Compound	Symmetry	Theory	Formation energy [eV/atom]
calcium palladium platinum phosphide Ca$_{2}$Pd$_{2}$Pt$_{2}$P$_{3}$	I$\bar{4}$m2	DFT (r2SCAN)	-1.06